Simulation summary

Formula & Case & Theory & Remark & Result \\
\hline
reaction Al(CH3)2Cl* → Al(CH3)Cl* + CH3* on Al-terminated θ-CuAl2(001) precovered with 2.2 Me-amd per nm² & 1.83 nm² cell, Me-amd: N,N'-dimethylacetamidinate & harmonic transition-state theory on RPBE//rev-vdW-DF2 & the layer rearranges into a lower form than its reference; the layer has a lower arrangement that the search missed; the barrier may be too high, as the path starts above the reactants' lowest state; counts from the reactant's rearranged layer; the top may be too high, as its layer is in a higher form than the reactant's; may be too fast, as any rise to the separated fragments isn't counted & log10 of the forward rate constant in s⁻¹ (200 °C) -1.0; log10 of the forward rate constant in s⁻¹ (300 °C) 1.4; log10 of the forward rate constant in s⁻¹ (400 °C) 3.1 \\
bond-breaking step SiI$_2$N(CH$_3$)$_2$* → N(CH$_3$)$_2$* + SiI$_2$* on C54-TiSi$_2$(131) (a < b < c) terminated in Si/Ti & - & harmonic transition-state theory on rev-vdW-DF2 & this method missed its lab check on barriers; an adsorbate has partly split; further bonds break past the saddle & log10 of the forward rate constant in s⁻¹ (200 °C) 7.1; log10 of the forward rate constant in s⁻¹ (300 °C) 8.3; log10 of the forward rate constant in s⁻¹ (400 °C) 9.2 \\
HCOOH* → COOH* + H* on EtCp-precovered Ir(111) (1.2 EtCp/nm²) & periodic surface cell of 1.61 square nanometres & harmonic transition-state theory on r2SCAN+rVV10//rev-vdW-DF2 & the same calculation in rev-vdW-DF2 missed its lab check on clean surfaces' barriers & log10 of the forward rate constant in s⁻¹ (200 °C) 6.0; log10 of the forward rate constant in s⁻¹ (300 °C) 7.0; log10 of the forward rate constant in s⁻¹ (400 °C) 7.7; log10 of the backward rate constant in s⁻¹ (300 °C, per site at unit coverages) -1.1 \\
elementary step Mo(CH$_2$CHCH$_2$)$_4$* → Mo(CH$_2$CHCH$_2$)$_3$* + CH$_2$CHCH$_2$* over Mo(110) in the presence of 9.1 preadsorbed NH species per nm² & periodic surface cell of 1.75 square nanometres & harmonic transition-state theory on rev-vdW-DF2 & this method missed its lab check on clean surfaces' barriers; the layer rearranges into a higher form than its reference, and a lower one may exist; the layer has a lower arrangement that the search missed; may be too fast, as any rise to the separated fragments isn't counted & log10 of the forward rate constant in s⁻¹ (200 °C) 6.7; log10 of the forward rate constant in s⁻¹ (300 °C) 7.9; log10 of the forward rate constant in s⁻¹ (400 °C) 8.8 \\
the reaction Sc(acac)3* → Sc(CH3C(O)CHC(CH2)O)(acac)2* + H* on Al/Sc-terminated Al3Sc(111) precovered with 15.3 Al per nm² & 2.03 nm² cell, acac: acetylacetonate & harmonic transition-state theory on r2SCAN+rVV10//rev-vdW-DF2 & the same calculation in rev-vdW-DF2 missed its lab check on clean surfaces' barriers; the surface itself rearranges; an adsorbed state may be short-lived; the layer rearranges into a higher form than its reference, and a lower one may exist; may be too fast, as any rise to the separated fragments isn't counted & log10 of the forward rate constant in s⁻¹ (200 °C) 3.0; log10 of the forward rate constant in s⁻¹ (300 °C) 4.7; log10 of the forward rate constant in s⁻¹ (400 °C) 6.0 \\
reaction O2* → 2 O* on Si-terminated HfSi(210) (axes b < c < a) & - & harmonic transition-state theory on optB88-vdW//rev-vdW-DF2 & the same calculation in rev-vdW-DF2 missed its lab check on barriers; it probably has a faster way to split; the saddle is mainly another motion than the bond's breaking & log10 of the forward rate constant in s⁻¹ (200 °C) 12.0; log10 of the forward rate constant in s⁻¹ (300 °C) 12.1; log10 of the forward rate constant in s⁻¹ (400 °C) 12.2; log10 of the backward rate constant in s⁻¹ (300 °C, per site at unit coverages) -35.7; log10 of the reaction probability per collision from the gas (300 °C) 0.0 \\
surface reaction CH$_3$CH(CH$_3$)OH(ads) → CH$_3$CH(CH$_2$)OH(ads) + H(ads) on Cp-covered Rh(111) (1.9 Cp nm⁻²) & periodic surface cell of 1.57 square nanometres & harmonic transition-state theory on optB88-vdW//rev-vdW-DF2 & the same calculation in rev-vdW-DF2 missed its lab check on clean surfaces' barriers; may be too fast, as any rise to the separated fragments isn't counted & log10 of the forward rate constant in s⁻¹ (200 °C) 5.2; log10 of the forward rate constant in s⁻¹ (300 °C) 6.4; log10 of the forward rate constant in s⁻¹ (400 °C) 7.3 \\
*Hf(NH)Br$_2$ + *H → *Hf(NH)Br + *HBr on the mixed Hf/N-terminated HfN(100) surface & - & harmonic transition-state theory on r2SCAN+rVV10//rev-vdW-DF2 & the same calculation in rev-vdW-DF2 missed its lab check on barriers; freeing the products takes more than this barrier; the path's real top is probably higher; only an estimate, as no saddle converged; a reactant or product has no intact minimum & log10 of the forward rate constant in s⁻¹ (200 °C, per site at unit coverages) -17.7; log10 of the forward rate constant in s⁻¹ (300 °C, per site at unit coverages) -12.2; log10 of the forward rate constant in s⁻¹ (400 °C, per site at unit coverages) -8.3 \\
the reaction NO* → N* + O* on Al-terminated D023-ZrAl3(110) & - & harmonic transition-state theory on rev-vdW-DF2 & this method missed its lab check on barriers & log10 of the forward rate constant in s⁻¹ (200 °C) 11.9; log10 of the forward rate constant in s⁻¹ (300 °C) 12.1; log10 of the forward rate constant in s⁻¹ (400 °C) 12.3; log10 of the backward rate constant in s⁻¹ (300 °C, per site at unit coverages) -18.3 \\
CH$_3$Cl* → CH$_3$* + Cl* on the Mo/Si-terminated (110) surface of tetragonal MoSi$_2$ & - & harmonic transition-state theory on rev-vdW-DF2 & this method missed its lab check on barriers & log10 of the forward rate constant in s⁻¹ (200 °C) 6.7; log10 of the forward rate constant in s⁻¹ (300 °C) 8.0; log10 of the forward rate constant in s⁻¹ (400 °C) 8.9; log10 of the backward rate constant in s⁻¹ (300 °C, per site at unit coverages) -1.8; log10 of the reaction probability per collision from the gas (300 °C) -1.2 \\
formation of NiCl* and Cl* from NiCl$_2$* on the Ni/Si-terminated NiSi(111) slab with CH$_3$ preadsorbed at a surface density of 5.2 nm⁻² & periodic surface cell of 1.16 square nanometres & harmonic transition-state theory on RPBE//rev-vdW-DF2 & the layer rearranges into a higher form than its reference, and a lower one may exist; it may split as it lands; the barrier may be too high, as the path starts above the reactants' lowest state & log10 of the forward rate constant in s⁻¹ (200 °C) 7.4; log10 of the forward rate constant in s⁻¹ (300 °C) 8.3; log10 of the forward rate constant in s⁻¹ (400 °C) 8.9 \\
reaction Al(acac)* → Al* + acac* on Al-terminated NiAl(100) & acac: acetylacetonate & harmonic transition-state theory on r2SCAN+rVV10//rev-vdW-DF2 & the same calculation in rev-vdW-DF2 missed its lab check on barriers; DFT didn't follow the whole path & log10 of the forward rate constant in s⁻¹ (200 °C) 7.1; log10 of the forward rate constant in s⁻¹ (300 °C) 8.2; log10 of the forward rate constant in s⁻¹ (400 °C) 8.9; log10 of the backward rate constant in s⁻¹ (300 °C, per site at unit coverages) 2.8 \\
reaction Co(tmeda)Cl2* + O* → Co(CH3N(CH3)CH2CHN(CH3)CH3)Cl2* + OH* on Co(0001) & tmeda: tetramethylethylenediamine & harmonic transition-state theory on r2SCAN+rVV10//rev-vdW-DF2 & the same calculation in rev-vdW-DF2 missed its lab check on barriers; a bond is so stretched that an adsorbate may be little more than its pieces; its magnetic state may differ from rev-vdW-DF2's; the barrier may be far too high, as the path may not begin at the reactant's lowest pose; further bonds break past the saddle & log10 of the forward rate constant in s⁻¹ (200 °C, per site at unit coverages) -13.5; log10 of the forward rate constant in s⁻¹ (300 °C, per site at unit coverages) -8.5; log10 of the forward rate constant in s⁻¹ (400 °C, per site at unit coverages) -5.0 \\
the reaction SiHI2* → SiI2* + H* on Si-terminated Mo3Si(110) precovered with 5.9 O per nm² & 1.35 nm² cell & harmonic transition-state theory on RPBE//rev-vdW-DF2 & the layer rearranges into a higher form than its reference, and a lower one may exist & log10 of the forward rate constant in s⁻¹ (200 °C) 5.3; log10 of the forward rate constant in s⁻¹ (300 °C) 6.7; log10 of the forward rate constant in s⁻¹ (400 °C) 7.6 \\
reaction Al(dmap)I* → AlI* + dmap* on Al/Cu-terminated η2-CuAl(001) (axes b < c < a) & dmap: 1-dimethylamino-2-propoxide & harmonic transition-state theory on optB88-vdW//rev-vdW-DF2 & the same calculation in rev-vdW-DF2 missed its lab check on barriers; DFT didn't follow the whole path & log10 of the forward rate constant in s⁻¹ (200 °C) 2.0; log10 of the forward rate constant in s⁻¹ (300 °C) 3.9; log10 of the forward rate constant in s⁻¹ (400 °C) 5.2; log10 of the backward rate constant in s⁻¹ (300 °C, per site at unit coverages) 7.5 \\
elementary step SiCl$_3$I* → SiCl$_3$* + I* at the Si/Ti-terminated (0001) surface of Ti$_5$Si$_3$ & - & harmonic transition-state theory on rev-vdW-DF2 & this method missed its lab check on barriers; the program warned about an electronic state; it probably has a faster way to split & log10 of the forward rate constant in s⁻¹ (200 °C) 9.7; log10 of the forward rate constant in s⁻¹ (300 °C) 10.2; log10 of the forward rate constant in s⁻¹ (400 °C) 10.6; log10 of the backward rate constant in s⁻¹ (300 °C, per site at unit coverages) -10.9; log10 of the reaction probability per collision from the gas (300 °C) 0.0 \\